Calculated properties

| crystal | symmetry | method | result |
|---|---|---|---|
| La9ScSn2 | P4/mmm, #123 | DFT-r2SCAN | states at Fermi level with spin-orbit coupling 1.09 per eV per atom |
| BaSrSb2 | Cm, #8 | r2SCAN+rVV10 | states at Fermi level with spin-orbit coupling 0.13 per eV per atom |
| TaRu3Si2 | P4/mmm, #123 | DFT-r2SCAN | states at Fermi level with spin-orbit coupling 0.55 per eV per atom; cohesive energy with spin-orbit coupling 6.44 eV/atom |
| Ce4N2Te3 | C2/m | r2SCAN+rVV10 | states at Fermi level with spin-orbit coupling 0.65 per eV per atom |
| Pd4AgAu4 | I4/mmm, #139 | DFT-r2SCAN | states at Fermi level with spin-orbit coupling 0.47 per eV per atom |
| La6Bi3Sb2Se | C2/m | r2SCAN+rVV10 | states at Fermi level with spin-orbit coupling 0.25 per eV per atom |
| MgTiAu2 | Pmmm, #47 | DFT-r2SCAN | states at Fermi level with spin-orbit coupling 0.51 per eV per atom |
| Zr2TeSe2 | Immm, #71 | r2SCAN+rVV10 | states at Fermi level with spin-orbit coupling 0.51 per eV per atom |